hexagonal lanthanum rhodium boride (LaRh3B2) (space group No. 191), crystal structure from r2SCAN
functional: HSE06 + Boltzmann transport with a constant relaxation time
remark: the same calculation in r2SCAN missed its lab check on Hall coefficients for a constant mean free path; so anisotropic that a polycrystal's value can lie far from the mean
normal Hall coefficient at 295 K (low field along a, negative for n-type conduction): 2.86 ×10⁻¹⁰ m³/C
low-field ordinary RH (295 K, H ∥ c): 11.4 ×10⁻¹⁰ m³/C
orientation-averaged normal Hall coefficient at 295 K (low field, negative for n-type conduction): 5.71 ×10⁻¹⁰ m³/C

tetragonal hafnium antimonide (Hf3Sb) (space group No. 82), crystal structure from r2SCAN
functional: r2SCAN with spin–orbit coupling + Boltzmann transport with a constant mean free path
remark: the same calculation in r2SCAN missed its lab check; so anisotropic that a polycrystal's value can lie far from the mean
normal Hall coefficient at 295 K (low field along a, negative for n-type conduction): -8.70 ×10⁻¹⁰ m³/C
low-field ordinary RH (295 K, H ∥ c): -4.87 ×10⁻¹⁰ m³/C
orientation-averaged normal Hall coefficient at 295 K (low field, negative for n-type conduction): -7.42 ×10⁻¹⁰ m³/C

CsCl-type FeTi, crystal structure from r2SCAN
functional: HSE06 + Boltzmann transport with a constant relaxation time
remark: the same calculation in r2SCAN missed its lab check on Hall coefficients for a constant mean free path
ordinary RH at 295 K (low-field limit, negative if electron-like): 10.7 ×10⁻¹⁰ m³/C

Heusler InPd2Lu
functional: RPBE + Boltzmann transport with electron-phonon scattering
remark: the same calculation in r2SCAN missed its lab check on Hall coefficients for a constant mean free path; may not be converged; the functionals disagree on the Hall coefficient's sign
ordinary RH at 295 K (low-field limit, negative if electron-like): -0.094 ×10⁻¹⁰ m³/C
phonon-limited Hall mobility μH at 295 K: 0.63 cm²/Vs